First-principles data

[DFT-PBEsol] CrNiPd₆ (space group P4/mmm, no. 123) (remark: not the ground state; doubtful): net moment = 0.2 μB per atom
[B1WC] AsBrTe (space group C2/m, no. 12), same cell size and shape as TeAsI: calculated smallest direct gap = 1.554 eV